DFT results

tetragonal IrTaO4 (space group I4_1md) / r2SCAN / G-modulus 87 GPa / Young's modulus E 236 GPa
orthorhombic ZrTiC (space group Imma) / linear response in r2SCAN / r2SCAN electron-phonon coupling strength 0.16
hexagonal Zr4InC3 (space group P6_3/mmc) / r2SCAN / total magnetic moment per atom 0.00 μB/atom
monoclinic Sr4Nb25O40 (space group P2/m) / r2SCAN, for the best-conducting or the mean polarisation (remark: above a zero of ε1 at 0.65 eV that is too damped to count) / lowest plasmon energy for the most conductive or the average polarisation 12.66 eV